{"compound": "α-cristobalite SiO2(101), θ(F) = 4.9 nm⁻²", "system": "etch step (*O)SiF3 + H(g) → *O• + SiHF3(g) (H• breaking the last Si-O back bond, from the Si side; once the site has reacted with 2 HF), surface unit cell of 1.63 nm²", "method": "HSE06-D3(BJ)//r2SCAN+rVV10 with a ωB97M-V cluster correction", "remark": "not checked against measurements", "adsorption energy E_ads prior to reaction, with negative values for exothermic adsorption [eV]": 0.04, "reaction energy ΔE = E(separated products) − E(separated reactants) [eV]": 2.11, "reaction energy before product desorption, relative to the separated reactants [eV]": 1.72, "desorption energy of the gaseous reaction product [eV]": 0.39}